Simulation summary

## hexavanadium tridecaoxide (C2/m)
vdW-DF-cx results
energy of formation: -2.45 eV per atom
measured: formation enthalpy -1062 kcal/mol (298 K)